Computed values

Compound; Space group; Functional; Remark; E_form [eV atom⁻¹]; experiment
Ta₂NbGe₂Si₄; C222; AM05; doubtful: it includes the strain energy of another functional's geometry; -0.54; -
HgCu₂SiSe₂Te₂; Fmm2; DFT-r2SCAN; -; -0.24; -
NiMo₂W; I4/mmm; PET-OMat-S (machine-learned potential); -; 0.19; -
Au₅GeSb; P4/mmm; MACE-MPA-0 (machine-learned potential); -; 0.04; -
TiSrBaTe₄; P2₁/m; PET-OMat-S (machine-learned potential); -; -1.25; -
K₅H₄F; Immm; LAK; doubtful: it includes the strain energy of another functional's geometry; -0.87; -
MoLi₂NaF₆; R3̄; DFT (LDA); doubtful: it includes the strain energy of another functional's geometry; -2.89; -
AuCuBaF₆; C2; r2SCAN+D3(BJ); -; -2.32; -
IrTiTa₂; Fm3̄m; r2SCAN+SOC; -; -0.40; -
ordered Ba₀.₂₅Ca₀.₇₅Sn₂; R32; rev-vdW-DF2; doubtful: it includes the strain energy of another functional's geometry; -0.35; -
YLi₂NaP₂; P3̄m1; DFT (LDA); -; -0.99; -
Al3PAs2; P3m1; DFT-PBEsol; -; -0.47; -
AuYSTe; R3̄m; DFT (LDA); doubtful: it includes the strain energy of another functional's geometry; -1.11; -
IrRh3; Pmmm; r2SCAN+SOC; -; -0.02; -
lanthanum aluminium oxide; P6₃/mmc; DFT-r2SCAN; -; -3.32; La2Al2O6 (R-3c): formation enthalpy = -3588 kJ/mol, or -3.7185 eV/atom (298 K)
Ag₂Ba₂S₂Se; C2/m; DFT-HSE06; -; -1.37; -
Ti₂Hf₃Sc; P6̄2m; rMS-RPBEl; -; 0.03; -
CuAg₂Mo; I4/mmm; optB86b-vdW; -; 0.64; -
AlCo₄Nb; F4̄3m; LAK; doubtful: it includes the strain energy of another functional's geometry; 0.18; -
NiW; Cmcm; DFT-PBEsol; -; -0.01; -
Sc₄CdC₂S; P6̄m2; DFT-r2SCAN; -; -1.07; -
ordered Mg₀.₄Cd₀.₆S; Imm2; PET-OMAD-S+D3(BJ) (machine-learned potential); -; -1.00; -
Sn₂ZnLa₃; P4/mmm; DFT (LDA); -; -0.57; -
ZnIrSc₂; Fm3̄m; PET-OMat-S (machine-learned potential); -; -0.73; -